At the SevenNet-0 (machine-learned potential) level, VMnNiGa (No. 216) shows an excess enthalpy over a mechanical mixture of Fm-3m VMn2Ga and Fm-3m VNi2Ga of 7.779 meV atom⁻¹.